Relaxed structures from a DFT study of interstitial Ni at the perfect 60° dislocation in Si (Fd-3m)

They can include metastable forms and reference structures, such as a clean host or a free molecule. Learned potentials proposed many of the starting structures, and made any amorphous part.

The defect in the dipole's cell (NiSi576), relaxed in r2SCAN:
577
Lattice="18.2425 -18.9558 -1.0481 21.6862 18.9558 0.6063 0 0 15.3992" pbc="T T T"
Si 23.808 -0.402 -0.18
Si 25.949 0.445 -0.186
Si 17.615 -2.761 -0.061
Si 19.832 -16.199 0.009
Si 22.117 -15.396 0.022
Si 20.042 -6.721 0.05
Si 22.251 -5.923 0.048
Si 15.468 -3.6 0.007
Si 22.085 -3.558 -0.034
Si 24.288 -2.739 -0.017
Ni 30.185 -0.928 -0.021
Si 15.511 -15.416 0.064
Si 15.647 -13.071 0.134
Si 22.281 -13.025 0.07
Si 24.556 -12.253 0.111
Si 17.851 -12.244 0.087
Si 17.89 -9.887 0.106
Si 24.604 -9.852 0.107
Si 20.1 -9.083 0.081
Si 13.494 -6.842 0.144
Si 26.865 -6.585 0.118
Si 15.634 -5.954 0.086
Si 11.296 -3.184 0.141
Si 29.012 -3.055 0.109
Si 13.535 -9.162 0.174
Si 26.862 -9.029 0.165
Si 29.116 -5.607 0.172
Si 11.336 -9.898 0.341
Si 10.892 -0.935 0.33
Si 31.724 -2.565 0.35
Si 9.127 -6.149 0.481
Si 38.81 -0.425 0.511
Si 32.376 -0.277 0.515
Si 34.607 0.446 0.507
Si 6.914 -6.794 0.602
Si 9.143 -3.862 0.586
Si 34.983 2.769 0.731
Si 4.995 -2.75 0.754
Si 30.801 3.804 0.9
Si 33.019 6.749 0.88
Si 5.441 -0.413 0.967
Si 7.714 0.312 1.037
Si 1.159 0.412 0.973
Si 30.805 6.096 1.003
Si 8.403 2.624 1.133
Si 28.598 9.854 1.139
Si 29.071 0.745 1.208
Si 28.671 3.036 1.293
Si 10.841 3.3 1.341
Si 10.841 5.756 1.295
Si 26.444 6.791 1.329
Si 13.084 9.081 1.313
Si 26.403 9.113 1.303
Si 24.307 13.06 1.347
Si 17.673 5.916 1.432
Si 24.293 5.932 1.394
Si 13.091 6.651 1.358
Si 19.885 6.71 1.43
Si 19.836 9.073 1.399
Si 15.344 9.873 1.373
Si 22.049 9.876 1.375
Si 22.099 12.235 1.394
Si 15.394 12.268 1.372
Si 17.67 13.024 1.411
Si 24.464 15.413 1.417
Si 15.616 2.73 1.495
Si 22.299 2.747 1.541
Si 17.824 3.55 1.514
Si 24.45 3.581 1.475
Si 17.843 15.391 1.462
Si 20.128 16.189 1.475
Si 13.968 -0.457 1.675
Si 20.523 -0.412 1.727
Si 16.105 0.391 1.663
Si 22.699 0.405 1.735
Si 27.114 -0.298 1.803
Si 18.767 -15.399 1.947
Si 18.742 -3.568 1.88
Si 14.369 -2.809 1.926
Si 20.923 -2.76 1.87
Si 16.532 -16.236 1.971
Si 18.933 -13.038 2.002
Si 21.171 -12.236 1.996
Si 21.218 -9.869 2.005
Si 16.793 -9.099 2.037
Si 23.454 -9.077 2.022
Si 16.732 -6.746 2.012
Si 23.411 -6.7 1.983
Si 18.915 -5.928 1.967
Si 25.642 -5.878 2.021
Si 12.36 -3.913 2.045
Si 25.493 -3.502 1.955
Si 27.705 -2.596 2.024
Si 14.579 -12.264 2.069
Si 14.61 -9.928 2.096
Si 27.976 -9.897 2.106
Si 30.223 -6.564 2.115
Si 12.432 -6.196 2.122
Si 32.523 -5.867 2.246
Si 10.234 -9.175 2.304
Si 32.665 -3.484 2.311
Si 31.219 0.693 2.321
Si 10.227 -6.873 2.365
Si 35.007 -2.759 2.354
Si 35.527 -0.429 2.446
Si 8.125 -2.955 2.546
Si 37.792 0.382 2.459
Si 5.867 -5.971 2.55
Si 5.94 -3.644 2.647
Si 33.966 3.612 2.679
Si 10.845 -0.902 2.775
Si 31.761 2.934 2.782
Si 34.059 5.941 2.778
Si 2.2 -0.401 2.898
Si 4.487 0.405 2.936
Si 8.568 -0.672 2.957
Si 4.959 2.745 2.994
Si 29.717 6.809 2.975
Si 29.697 9.114 3.034
Si 7.304 3.472 3.059
Si 7.424 5.866 3.092
Si 27.562 5.995 3.222
Si 9.71 6.617 3.194
Si 11.958 9.943 3.209
Si 25.314 9.92 3.221
Si 12.146 2.63 3.321
Si 27.665 3.656 3.328
Si 14.282 5.888 3.304
Si 16.518 6.698 3.343
Si 23.188 6.725 3.317
Si 16.481 9.078 3.307
Si 23.137 9.078 3.292
Si 18.722 9.862 3.324
Si 18.777 12.23 3.334
Si 25.349 12.248 3.256
Si 21.018 13.028 3.329
Si 25.546 2.803 3.422
Si 14.39 3.503 3.383
Si 21.167 3.559 3.446
Si 21.003 5.917 3.361
Si 21.199 15.388 3.389
Si 23.442 16.216 3.371
Si 12.683 0.309 3.502
Si 18.984 2.75 3.461
Si 17.21 -0.421 3.631
Si 19.372 0.403 3.623
Si 23.889 -0.392 3.693
Si 26.043 0.5 3.714
Si 22.082 -3.554 3.821
Si 17.623 -2.765 3.796
Si 24.29 -2.738 3.847
Si 19.831 -16.198 3.861
Si 15.476 -15.432 3.904
Si 22.111 -15.393 3.871
Si 22.275 -13.026 3.92
Si 17.843 -12.252 3.936
Si 20.099 -9.084 3.929
Si 20.043 -6.72 3.897
Si 15.635 -5.957 3.942
Si 22.255 -5.92 3.896
Si 15.479 -3.602 3.852
Si 11.219 -3.004 3.854
Si 15.634 -13.078 3.974
Si 24.547 -12.26 3.958
Si 17.888 -9.892 3.955
Si 24.592 -9.867 3.955
Si 26.847 -9.063 4.014
Si 13.509 -6.876 4.049
Si 26.834 -6.639 3.967
Si 29.085 -5.745 4.028
Si 29.061 -3.3 3.974
Si 13.542 -9.186 4.054
Si 11.337 -9.909 4.198
Si 31.5 -2.638 4.199
Si 32.097 -0.317 4.243
Si 9.136 -6.104 4.317
Si 34.429 0.409 4.335
Si 6.924 -6.768 4.443
Si 9.135 -3.804 4.409
Si 38.823 -0.432 4.37
Si 5.021 -2.753 4.621
Si 34.935 2.734 4.568
Si 33.016 6.739 4.739
Si 1.148 0.416 4.819
Si 30.802 3.783 4.781
Si 5.543 -0.426 4.857
Si 30.802 6.08 4.868
Si 7.885 0.29 4.974
Si 8.436 2.63 4.992
Si 28.602 9.878 4.982
Si 10.847 5.761 5.147
Si 26.435 6.825 5.114
Si 26.401 9.141 5.117
Si 10.856 3.308 5.199
Si 24.293 5.943 5.239
Si 13.094 6.655 5.206
Si 13.084 9.086 5.157
Si 15.345 9.869 5.224
Si 22.05 9.876 5.225
Si 22.102 12.236 5.245
Si 15.395 12.26 5.223
Si 24.314 13.054 5.208
Si 15.604 2.731 5.341
Si 28.717 2.964 5.313
Si 24.44 3.593 5.332
Si 17.669 5.913 5.283
Si 19.883 6.708 5.282
Si 19.836 9.073 5.25
Si 17.671 13.019 5.262
Si 17.852 15.384 5.317
Si 24.481 15.41 5.28
Si 20.133 16.184 5.326
Si 22.293 2.755 5.384
Si 17.819 3.545 5.364
Si 13.834 -0.501 5.497
Si 15.998 0.381 5.497
Si 20.529 -0.413 5.562
Si 22.69 0.411 5.557
Si 18.744 -3.571 5.736
Si 20.923 -2.76 5.723
Si 27.233 -0.317 5.683
Si 16.515 -16.235 5.813
Si 18.757 -15.403 5.795
Si 21.167 -12.24 5.848
Si 23.41 -6.701 5.835
Si 18.923 -5.93 5.818
Si 12.287 -3.743 5.808
Si 25.525 -3.504 5.795
Si 14.369 -2.81 5.763
Si 18.928 -13.042 5.852
Si 14.595 -12.279 5.924
Si 21.215 -9.871 5.856
Si 16.798 -9.097 5.887
Si 23.453 -9.081 5.872
Si 16.741 -6.743 5.863
Si 12.384 -6.068 5.938
Si 25.644 -5.885 5.874
Si 27.774 -2.634 5.857
Si 14.628 -9.953 5.956
Si 27.973 -9.906 5.959
Si 30.225 -6.601 5.981
Si 10.239 -9.15 6.146
Si 32.518 -5.869 6.09
Si 32.64 -3.48 6.127
Si 10.219 -6.848 6.206
Si 34.992 -2.757 6.189
Si 31.376 0.65 6.238
Si 35.481 -0.423 6.253
Si 37.766 0.383 6.289
Si 5.886 -5.968 6.406
Si 8.188 -2.955 6.418
Si 29.094 0.87 6.403
Si 5.987 -3.636 6.511
Si 34.003 3.62 6.538
Si 31.816 2.932 6.642
Si 34.075 5.946 6.632
Si 2.182 -0.399 6.729
Si 4.449 0.415 6.746
Si 4.958 2.748 6.836
Si 29.707 6.843 6.819
Si 8.772 -0.729 6.914
Si 7.303 3.483 6.9
Si 7.42 5.871 6.937
Si 29.7 9.142 6.878
Si 9.708 6.615 7.045
Si 27.573 3.878 7.122
Si 27.503 6.16 7.053
Si 23.143 9.083 7.143
Si 11.961 9.92 7.068
Si 25.333 9.892 7.079
Si 25.369 12.232 7.11
Si 12.148 2.599 7.18
Si 14.386 3.493 7.236
Si 14.277 5.881 7.155
Si 21.011 5.917 7.212
Si 16.514 6.692 7.194
Si 23.196 6.733 7.167
Si 16.479 9.072 7.157
Si 18.719 9.858 7.174
Si 18.774 12.225 7.185
Si 21.015 13.023 7.18
Si 21.193 15.383 7.239
Si 23.43 16.218 7.214
Si 18.986 2.751 7.31
Si 25.553 2.795 7.254
Si 21.171 3.557 7.298
Si 17.203 -0.416 7.446
Si 12.747 0.283 7.426
Si 23.809 -0.4 7.517
Si 19.376 0.403 7.453
Si 25.949 0.445 7.509
Si 17.609 -2.76 7.638
Si 19.83 -16.202 7.708
Si 22.114 -15.401 7.721
Si 20.042 -6.722 7.75
Si 22.253 -5.923 7.748
Si 15.464 -3.598 7.706
Si 22.092 -3.558 7.665
Si 24.301 -2.736 7.684
Si 15.487 -15.435 7.765
Si 15.638 -13.084 7.834
Si 22.276 -13.032 7.77
Si 17.844 -12.251 7.788
Si 24.549 -12.266 7.81
Si 17.888 -9.892 7.806
Si 24.593 -9.87 7.807
Si 20.098 -9.085 7.781
Si 13.496 -6.837 7.844
Si 26.838 -6.64 7.82
Si 15.635 -5.951 7.786
Si 29.086 -3.295 7.839
Si 11.296 -3.183 7.841
Si 13.538 -9.155 7.874
Si 26.848 -9.066 7.866
Si 29.092 -5.748 7.884
Si 11.339 -9.887 8.042
Si 10.892 -0.934 8.031
Si 31.538 -2.633 8.053
Si 9.127 -6.147 8.181
Si 38.812 -0.429 8.21
Si 32.236 -0.328 8.155
Si 34.513 0.395 8.215
Si 6.914 -6.793 8.304
Si 9.143 -3.86 8.287
Si 34.954 2.73 8.428
Si 4.999 -2.752 8.453
Si 30.795 3.835 8.6
Si 33.024 6.764 8.58
Si 5.444 -0.415 8.666
Si 7.715 0.31 8.736
Si 1.16 0.409 8.672
Si 30.81 6.12 8.703
Si 8.403 2.622 8.832
Si 28.598 9.856 8.843
Si 29.045 0.903 8.851
Si 28.639 3.152 9.029
Si 10.841 3.297 9.041
Si 10.84 5.752 8.995
Si 26.44 6.802 9.034
Si 13.085 9.071 9.013
Si 26.4 9.122 9.006
Si 24.31 13.055 9.045
Si 17.673 5.916 9.131
Si 24.29 5.939 9.092
Si 13.092 6.645 9.058
Si 19.886 6.71 9.129
Si 19.837 9.073 9.098
Si 15.343 9.866 9.073
Si 22.05 9.875 9.074
Si 22.101 12.233 9.093
Si 15.392 12.259 9.071
Si 17.668 13.02 9.111
Si 24.47 15.408 9.114
Si 15.614 2.733 9.194
Si 22.299 2.75 9.238
Si 17.823 3.551 9.214
Si 24.448 3.589 9.169
Si 17.838 15.387 9.16
Si 20.126 16.185 9.173
Si 13.966 -0.455 9.376
Si 20.517 -0.412 9.422
Si 16.102 0.393 9.364
Si 22.691 0.407 9.426
Si 27.171 -0.288 9.455
Si 18.764 -15.4 9.644
Si 18.738 -3.569 9.576
Si 25.53 -3.492 9.641
Si 14.367 -2.807 9.627
Si 20.918 -2.759 9.562
Si 16.529 -16.24 9.667
Si 18.932 -13.04 9.701
Si 21.17 -12.237 9.696
Si 21.218 -9.868 9.705
Si 16.792 -9.1 9.736
Si 23.455 -9.076 9.722
Si 16.731 -6.747 9.711
Si 23.414 -6.696 9.684
Si 18.914 -5.929 9.666
Si 25.648 -5.877 9.721
Si 12.359 -3.912 9.746
Si 27.773 -2.601 9.7
Si 14.576 -12.267 9.767
Si 14.609 -9.93 9.795
Si 27.973 -9.911 9.81
Si 30.226 -6.606 9.835
Si 12.432 -6.195 9.822
Si 32.52 -5.876 9.943
Si 10.234 -9.171 10.005
Si 32.64 -3.492 9.985
Si 34.995 -2.763 10.045
Si 31.17 0.703 9.972
Si 10.227 -6.87 10.066
Si 35.52 -0.435 10.129
Si 8.125 -2.955 10.247
Si 37.786 0.378 10.151
Si 5.867 -5.971 10.252
Si 5.941 -3.644 10.349
Si 33.959 3.608 10.369
Si 10.845 -0.902 10.476
Si 31.756 2.925 10.462
Si 34.056 5.938 10.475
Si 2.204 -0.403 10.595
Si 4.489 0.403 10.635
Si 8.568 -0.672 10.658
Si 4.96 2.743 10.693
Si 29.717 6.811 10.681
Si 29.698 9.116 10.739
Si 7.303 3.469 10.759
Si 7.422 5.861 10.792
Si 27.553 6.027 10.941
Si 9.709 6.608 10.896
Si 11.96 9.916 10.92
Si 25.313 9.921 10.927
Si 12.146 2.63 11.022
Si 14.281 5.888 11.007
Si 16.518 6.696 11.044
Si 23.188 6.725 11.018
Si 16.482 9.076 11.007
Si 23.137 9.079 10.994
Si 18.722 9.859 11.023
Si 18.779 12.227 11.031
Si 25.349 12.249 10.959
Si 21.021 13.026 11.028
Si 25.544 2.81 11.11
Si 14.39 3.503 11.085
Si 21.167 3.559 11.145
Si 27.65 3.698 11.067
Si 21.003 5.917 11.062
Si 21.205 15.385 11.082
Si 23.447 16.213 11.066
Si 12.683 0.309 11.204
Si 18.984 2.75 11.16
Si 17.21 -0.421 11.33
Si 19.373 0.403 11.322
Si 23.89 -0.389 11.37
Si 26.045 0.504 11.359
Si 22.081 -3.554 11.505
Si 17.623 -2.766 11.494
Si 24.287 -2.736 11.522
Si 19.832 -16.197 11.557
Si 15.474 -15.433 11.599
Si 22.112 -15.393 11.569
Si 22.276 -13.026 11.618
Si 17.842 -12.253 11.635
Si 20.098 -9.085 11.629
Si 20.042 -6.72 11.596
Si 15.633 -5.96 11.641
Si 22.254 -5.92 11.595
Si 15.478 -3.604 11.551
Si 11.218 -3.003 11.556
Si 15.632 -13.08 11.672
Si 24.548 -12.26 11.657
Si 17.887 -9.893 11.654
Si 24.593 -9.866 11.656
Si 26.847 -9.062 11.715
Si 13.507 -6.88 11.749
Si 26.834 -6.638 11.67
Si 29.085 -5.743 11.729
Si 29.063 -3.295 11.686
Si 13.538 -9.192 11.753
Si 11.333 -9.918 11.897
Si 31.507 -2.636 11.893
Si 32.089 -0.312 11.901
Si 9.136 -6.103 12.019
Si 34.427 0.409 12.013
Si 6.924 -6.768 12.146
Si 9.135 -3.804 12.111
Si 38.827 -0.432 12.059
Si 5.02 -2.752 12.321
Si 34.932 2.732 12.258
Si 33.01 6.728 12.437
Si 1.151 0.416 12.513
Si 30.805 3.748 12.478
Si 5.543 -0.425 12.558
Si 30.798 6.053 12.568
Si 7.885 0.29 12.675
Si 8.436 2.63 12.694
Si 28.601 9.878 12.686
Si 26.431 6.834 12.834
Si 26.398 9.148 12.829
Si 10.856 3.307 12.901
Si 10.847 5.761 12.851
Si 24.293 5.94 12.94
Si 13.095 6.654 12.913
Si 13.085 9.084 12.87
Si 15.346 9.868 12.924
Si 22.05 9.875 12.926
Si 22.101 12.235 12.946
Si 15.399 12.259 12.921
Si 24.313 13.055 12.909
Si 15.604 2.73 13.042
Si 28.726 2.926 13.019
Si 24.439 3.587 13.029
Si 17.669 5.912 12.984
Si 19.884 6.707 12.983
Si 19.836 9.072 12.951
Si 17.675 13.017 12.959
Si 17.862 15.382 13
Si 24.48 15.411 12.98
Si 20.139 16.183 13.015
Si 22.292 2.753 13.084
Si 17.82 3.544 13.065
Si 13.835 -0.502 13.197
Si 16 0.38 13.198
Si 20.537 -0.413 13.258
Si 27.168 -0.317 13.335
Si 22.7 0.411 13.251
Si 18.747 -3.572 13.432
Si 20.927 -2.76 13.416
Si 16.52 -16.232 13.507
Si 18.761 -15.402 13.492
Si 21.168 -12.239 13.547
Si 23.407 -6.704 13.535
Si 18.921 -5.931 13.517
Si 12.288 -3.745 13.509
Si 25.481 -3.511 13.474
Si 14.371 -2.812 13.463
Si 27.695 -2.616 13.515
Si 18.929 -13.041 13.551
Si 14.589 -12.286 13.622
Si 21.215 -9.872 13.556
Si 16.795 -9.101 13.586
Si 23.452 -9.081 13.572
Si 16.739 -6.745 13.562
Si 12.383 -6.071 13.638
Si 25.637 -5.883 13.572
Si 14.624 -9.959 13.654
Si 27.977 -9.893 13.662
Si 30.228 -6.561 13.693
Si 10.237 -9.157 13.845
Si 32.531 -5.858 13.786
Si 32.69 -3.471 13.798
Si 10.219 -6.853 13.905
Si 35.024 -2.755 13.875
Si 35.496 -0.419 13.929
Si 31.4 0.594 13.93
Si 37.777 0.385 13.979
Si 5.884 -5.966 14.107
Si 8.187 -2.954 14.12
Si 29.078 0.76 14.062
Si 5.985 -3.635 14.212
Si 33.994 3.602 14.232
Si 31.807 2.891 14.346
Si 34.066 5.932 14.329
Si 2.18 -0.397 14.427
Si 4.447 0.417 14.446
Si 4.958 2.751 14.535
Si 29.709 6.827 14.518
Si 8.771 -0.729 14.615
Si 7.303 3.487 14.6
Si 7.422 5.877 14.638
Si 29.701 9.13 14.577
Si 9.71 6.623 14.746
Si 27.585 3.836 14.827
Si 27.511 6.129 14.756
Si 23.142 9.081 14.844
Si 11.96 9.945 14.776
Si 25.33 9.897 14.785
Si 25.366 12.236 14.814
Si 12.149 2.599 14.881
Si 14.387 3.492 14.937
Si 14.278 5.88 14.858
Si 21.011 5.915 14.913
Si 16.514 6.693 14.895
Si 23.196 6.729 14.869
Si 16.479 9.073 14.858
Si 18.719 9.859 14.874
Si 18.774 12.226 14.884
Si 21.014 13.024 14.879
Si 21.191 15.384 14.936
Si 23.427 16.22 14.913
Si 18.987 2.749 15.011
Si 25.547 2.787 14.955
Si 21.172 3.555 14.999
Si 17.208 -0.418 15.145
Si 12.747 0.282 15.126
Si 19.384 0.401 15.153
